Al(N(CH3)2)(iPr-amd) adsorbed on Al/Ni-terminated NiAl(110) (iPr-amd: N,N'-diisopropylacetamidinate) was studied in rev-vdW-DF2, where its smallest bond length between Al of the adsorbate and Ni of the surface equals 2.37 Å, its nearest-neighbour distance from adsorbate Al to surface Al equals 2.86 Å, its smallest bond length between N of the adsorbate and Al of the surface equals 2.05 Å, its aluminum–carbon bond length in the adsorbate equals 2.37 Å, its longest C–C bond in the adsorbed species equals 1.53 Å and its r$_{max}$(Al–N), adsorbate-internal bonds equals 1.96 Å.